Simulation summary

- cubic copper(I) chloride (100) with a tetragonal zinc germanium phosphide (100) overlayer, coincidence cell 2: r²SCAN+rVV10 shortest interatomic distance across the interface 2.16 Å
- cubic indium arsenide (110) with an orthorhombic dinickel germanide (001) overlayer: r²SCAN+rVV10 shortest interatomic distance across the interface 2.31 Å, interfacial dipole energy 0.32 eV